DFT results

We ran r2SCAN+rVV10 on r2SCAN geometries on an extra La atom in amorphous SiO2 of low density (charge +1, Fermi level at mid-gap, mean over cells' lowest sites) (remark: not checked against measurements; the glass is a bond-switching model) and found that its solution energy (against bulk La) is -1.51 eV and its solution energy (against a free La atom) is -5.73 eV.
When the first intermediate in the aqueous oxidation of the Ge-Si bond of Ge(OH)2-Si on an edge of a ten-atom cage cut from silicon and capped with H, as on a (100) face, with Si elsewhere (a cluster model of SiGe) by H2O2 (3 further explicit waters, etchant at 1 mol/L, multistep oxidation; at this point: with the bond whole) is calculated with B3LYP-D4/C-PCM, the Ge-Si distance (bond to the leaving group) is 2.746 Å.
We ran HSE06 on vanadium on the Ti site in anatase (titanium(IV) oxide) (net magnetization 0 μB (q = +1), 1 μB (q = 0)) (remark: the carrier changes its orbital on the way; such barriers missed their lab check, and real ones can be far lower) and found that its Marcus capture barrier (electron capture at charge +1) is 0.08 eV.
When interstitial W in cubic BAs (space group F-43m) (neutral, 1e20 defects/cm³) is calculated with r2SCAN + T-matrix and Boltzmann transport (remark: this method missed its lab check; rough, as a distortion around the defect is nearly unstable), the lattice thermal conductivity at 200 K is 93.8 W/(m K), the lattice thermal conductivity at 400 K is 61.6 W/(m K) and the lattice thermal conductivity at 600 K is 50.1 W/(m K).
We ran optB88-vdW//rev-vdW-DF2 on the SiHCl2–H bond-breaking step SiH2Cl2* → SiHCl2* + H* on Si-terminated NbSi2(10-12) with 7.8 CH3 nm⁻² preadsorbed (slab cell with a surface area of 1.53 nm²) (remark: the same calculation in rev-vdW-DF2 missed its lab check on clean surfaces' barriers; the surface itself rearranges; it may split as it lands; the layer rearranges into a higher form than its reference, and a lower one may exist; may include a further rebuilding of the surface; the barrier may be far too high, as the top wasn't joined to the reactant; no saddle, as the path falls straight to the products) and found that its energy of the proposed path's top above the adsorbed reactant is 1.00 eV.
When the transition state of OH⁻-mediated Cd-Se bond scission in Cd(OH)(H2O)2-SeH (a CdSe cluster model) in aqueous solution (3 further explicit waters, etchant at 1 mol/L, hydrolysis; at this point: Cd-Se breaks) is calculated with B3LYP-D4/C-PCM, the Cd-Se distance (bond to the leaving group) is 3.707 Å and the magnitude of the imaginary frequency is 88 cm-1.
When a complex of F on the O site and Hf on the Si site in alpha-quartz silicon(IV) oxide (charge 0, spin 1/2, about C1 symmetry, nucleus: O with 2 Si at 1.61 to 1.62 Å, 1.61 Å from the atom with the most spin) is calculated with PBEsol on HSE06 geometries (remark: this charge is never the stable one), the isotropic ¹⁷O hyperfine coupling a is -28.4 MHz, the axial ¹⁷O hyperfine coupling b (A∥ = a + 2b) is -5.07 MHz, the quadrupole coupling eQVzz/h of ¹⁷O is -5.22 MHz and the net spin on the atom (in its Voronoi cell) is 0.032 electrons.
When an In atom (bonded to 5 O and 1 H; to 6 O without the defect; 1.99 Å from the defect) at an O vacancy holding two H (charge +2; as one H on metal and a hydroxyl; the missing O was bonded to 3 In; nearest metals In at 1.9 Å, In at 2.3 Å, In at 2.7 Å, Zn at 3.3 Å and Zn at 3.4 Å) in amorphous ternary oxide containing indium and zinc in a mole ratio of 1 to 1 is calculated with r2SCAN (remark: not checked against measurements; a learned potential made the glass; includes a lasting rearrangement of the glass; without the cell's charged background, about 0.2 eV higher per unit of positive charge; with the core hole its sign may differ), the initial-state In 1s binding-energy shift (relative to its element's mean in the defect-free film) is -0.03 eV and the initial-state In 1s binding-energy shift (relative to the same atom without the defect) is 0.14 eV.
We ran PBE0-D3(BJ)//ωB97X-D3(BJ) on the gas-phase HfH2I2···AlH3 adduct formed prior to ligand exchange to HfH3I and AlH2I (S = 0) (remark: not checked against measurements) and found that its enthalpy at 298 K relative to the separated reactants is -190.4 kJ/mol.
We ran RPBE on rescaled r2SCAN geometries on an extra N atom in amorphous Ru80P20 (in one cell, at the highest saddle of the easiest endless path, with nearby atoms Ru 1.92, Ru 1.92, Ru 1.99, Ru 2.31, Ru 2.45 Å away, without zero-point energy) (remark: not checked against measurements; for H in metallic glasses such barriers are mostly above the measured ones; a learned potential made the glass) and found that its activation energy of permeation (per atom, from N2 gas) is 1.96 eV and its activation energy of diffusion is 0.97 eV.
We ran HSE06 on a vacant As site close to the coherent, pseudomorphic In0.5Ga0.5P/GaAs(001) interface (4.9 Å from interface 1 on the GaAs side, site with 4 Ga neighbors) (remark: one site in one model; one charge is only metastable; this method missed its lab check) and found that its vertical level above valence band of GaAs (charge +2 to +1) is 0.41 eV, its relaxation energy after the vertical transition (charge +2 to +1) is 0.66 eV and its mass-weighted displacement ΔQ between the charge states (+2/+1) is 10.7 amu^½ Å.
When Ru substituting for Ni at the coincidence interface of NiAl(110) with bcc Ta(110) (substituting on the most compressed Ni site, one solute atom per 0.70 nm², matched at 2:3 surface cells, rotated by 0°, Ta strained by 0.1% and 0.1%) is calculated with r2SCAN (remark: not checked against measurements; an idealized interface, with no sites tried inside the Ta), the segregation energy from a substitutional site in bulk NiAl (negative if bound) is -0.05 eV.
We ran rev-vdW-DF2 on r2SCAN+rVV10 geometries on the reaction Ge-Ge + CH3OH → Ge-OCH3 + H-Ge of one molecule with one Ge-Ge bond in GeSe with an amorphous structure (typical single bond, r = 2.6 Å, attacked Ge (3 Se, 1 Ge), leaving Ge (2 Se, 1 Ge, at 94° and 103° to the bond)) (remark: not checked against measurements; a learned potential made the glass) and found that its energy of the molecule beside the bond before it reacts (relative to the free gas and the empty glass) is 0.25 eV.
When the reaction AlH2(N(CH3)3)* → AlH2* + N(CH3)3* on Al/Cu-terminated η2-CuAl(001) (axes b < c < a) is calculated with harmonic transition-state theory on optB88-vdW//rev-vdW-DF2 (remark: the same calculation in rev-vdW-DF2 missed its lab check on barriers), the log10 of the forward rate constant in s⁻¹ (200 °C) is 5.8, the log10 of the forward rate constant in s⁻¹ (300 °C) is 7.2, the log10 of the forward rate constant in s⁻¹ (400 °C) is 8.2 and the log10 of the backward rate constant in s⁻¹ (300 °C, per site at unit coverages) is 6.9.
When diffusion of the pair of substitutional P and a vacancy on Ni sites along the (110) twin boundary in MnP-type NiSi is calculated with RPBE (remark: not checked against measurements; a path might leave an antisite behind), the migration barrier (along [001]) is 1.78 eV and the migration barrier (along [1-10]) is 1.78 eV.
We ran r2SCAN+rVV10 on an unsupported 6-cation-layer ZrO2 (-111) slab cleaved from the monoclinic P21/c phase (with 2 H2O taken up on each face, doped with 1 Al for Zr and 1 interstitial H per 44 Å² cell, dopants in the outermost cation layer) (remark: not checked against measurements; sensitive to the arrangement of H; the k-mesh can miss a band edge) and found that its ionisation energy (face near the dopants) is 6.15 eV, its ionisation energy (far face) is 6.59 eV, its electron affinity (face near the dopants) is 1.94 eV, its electron affinity (far face) is 2.38 eV and its computed band gap (counting any surface states) is 4.21 eV.
When Hf on the Ga site in zinc blende gallium monophosphide (space group No. 216) (net magnetization 0 μB (q = +1), 1 μB (q = 0)) is calculated with r2SCAN (remark: such barriers missed their lab check, and real ones can be far lower), the Marcus capture barrier (electron capture at charge +1) is 0.74 eV.
We ran r2SCAN on Li_i at the 30° Shockley partial in carbon (space group No. 227) (Burgers vector 1/6⟨112⟩, line along ⟨110⟩, glide plane (111), core structure: glide set, with its core atoms paired along the line, one defect per 10.1 Å of line) and found that its distance from Li to its nearest atom (in the bulk, charge +1) is 1.63 Å and its Löwdin charge of Li (in the bulk, charge +1) is 0.83 e.
We ran PBEsol ΔSCF on HSE06 geometries on an O atom (bonded to 1 Al at 1.77 Å, 1 Ga at 1.88 Å and 1 Zn at 1.99 Å; bonded to the added Al; 1.5 Å into the amorphous InGa3Zn2O8 from the interface) at Al on Ga's site (charge 0; 2.1 Å into the amorphous InGa3Zn2O8 from the interface) in a stack of amorphous Al2O3 on an amorphous InGa3Zn2O8 substrate (remark: atoms' shifts narrowly missed their lab check; one small model of the interface) and found that its core-level O 1s binding-energy shift (relative to the mean line inside the amorphous InGa3Zn2O8 without the defect) is -0.33 eV, its initial-state part of the O 1s shift (relative to the mean line inside the amorphous InGa3Zn2O8 without the defect) is -0.76 eV and its final-state (screening) part of the O 1s shift (relative to the mean line inside the amorphous InGa3Zn2O8 without the defect) is 0.43 eV.
When a complex of Be on the Ga site and interstitial Be in wurtzite gallium mononitride (space group No. 186) (charge +1, Cs symmetry, local vibrational mode: the highest of 10, shared by the defect's Be and Be) is calculated with RPBE at r2SCAN's lattice, the harmonic wavenumber is 1081 cm-1.
When the reaction Sn(OiPr)3* + F* + iPrOH(g) → Sn(OiPr)4* + HF(g) at a top Sn atom (originally bonded to 5 O and 1 F) on fluorinated rutile SnO2(110) (9.3 F/nm²) (1.29 nm² slab cell) is calculated with RPBE//r2SCAN+rVV10 (remark: not checked against measurements; a state may be metastable; crowded by its periodic images; sensitive to the slab's thickness), the reaction energy of the ligand's uptake is 1.56 eV.
We ran r2SCAN on N substituting for O near the interface of Al2O3 on Al0.25Ga0.75N(0001) (a-Al2O3 on Ga-face Al0.25Ga0.75N(0001), interface 1, 1.0 Å into the a-Al2O3, 2 Al + 1 Ga neighbours) (remark: one site in one model; the glass itself may hold the carrier; a nearby site is lower; a lower state of another sort isn't counted; includes a wider rearrangement of the stack; not converged with the cell's size; the same calculation in HSE06 missed its lab check) and found that its transition level above valence band of Al0.25Ga0.75N (+3/+2) is 0.11 eV.
When Hf in solid solution in dititanium nitride (space group No. 136) (element-rich limits at μi = μi(pure element) or where a vacancy formation energy reaches zero, other compounds neglected) is calculated with RPBE on r2SCAN geometries (remark: the same calculation in r2SCAN missed its lab check), the equilibrium activation energy of diffusion by Ti vacancies, from its most stable site (Ti-rich) is 5.58 eV and the equilibrium activation energy of diffusion by Ti vacancies, from its most stable site (N-rich) is 3.80 eV.
We ran r2SCAN ΔSCF on r2SCAN+rVV10 geometries on a surface Co atom (bonded to 9 Co, and to N of the adsorbate; 0.2 Å above the adsorbate-free surface's top heavy atom) beside intact adsorbed HNMe2 on adsorbate-free Co (0001) facet (surface coverage 1.19 nm⁻²) (remark: its lab check passed, but had no case like this; about the mean of a spin-split line) and found that its core-level Co 2p3/2 binding-energy shift (relative to the substrate's own line) is -0.07 eV, its initial-state part of the Co 2p3/2 shift (relative to the substrate's own line) is -0.16 eV and its final-state (screening) part of the Co 2p3/2 shift (relative to the substrate's own line) is 0.09 eV.